Simulation summary

r2SCAN+rVV10 predicts that P-62m Pd2Si(10-10) on I41/amd YVO4(100) (remark: this method failed a lab check: work of separation) has a work of separation W_sep of 1.11 J m⁻². r2SCAN+rVV10 predicts that a film of magnesium dititanate (001) on Sc₄C₃ (110) has a work of separation W_sep of 2.21 J m⁻². r2SCAN+rVV10 predicts that a film of AlGaN₂ (010) [wurtzite (10-10)] on zinc metasilicate (100) has a work of separation W_sep of 1.97 J m⁻² and an interface dipole barrier of 0.71 eV. r2SCAN+rVV10 predicts that a film of Ta₅B₆ (010) on yttrium tetraboride (001) has a work of separation W_sep of 5.68 J m⁻² and a contact potential difference Φ(Ta₅B₆) − Φ(YB₄) of -0.21 eV. r2SCAN+rVV10 predicts that a film of Li₂PdO₂ (001) on trigonal germanium dioxide (10-10) has a work of separation W_sep of 1.01 J m⁻², a minimum interfacial distance of 1.74 angstrom and an interface dipole barrier of -1.03 eV. r2SCAN+rVV10 gives a film of CdZnTe₂ (100) [zincblende (110)] on cubic carbon (110) a work of separation W_sep of 1.23 J m⁻² and an interface dipole barrier of -1.11 eV. r2SCAN+rVV10 predicts that a film of Cu₃VS₄ (110) on cubic cadmium selenide (110) has a work of separation W_sep of 0.51 J m⁻² and an interface dipole barrier of 1.31 eV. r2SCAN+rVV10 predicts that a film of silica (101) (P4₁2₁2) on tantalum pentoxide (100) has a work of separation W_sep of 2.03 J m⁻² and an interface dipole barrier of -0.55 eV.